First-principles data

[optB88-vdW] Sr2MoAgO6 (space group C2/m) (remark: doubtful: it relaxed to a cell whose proportions differ from the given one's by over 8%): formation energy per atom = -2.5 eV atom⁻¹